| Crystal | Symmetry | Case | Method | Conduction band minimum below the vacuum level [eV] |
|---|---|---|---|---|
| CsCaMnCl6 | C2 | (100) surface, 3.5 Å film | HSE12 | 5.41 |
| GaAl3BAs5 | Imm2, #44 | (010)-oriented surface, 7.7 Å film | r2SCAN | 4.43 |
| TlAlPo2 | I4/mcm, #140 | (101)-oriented surface, 10.7 Å film | mTASK | 2.86 |
| CdAlSbS | R3m, #160 | (11-20)-oriented surface, 6.4 Å film | r2SCAN | 4.09 |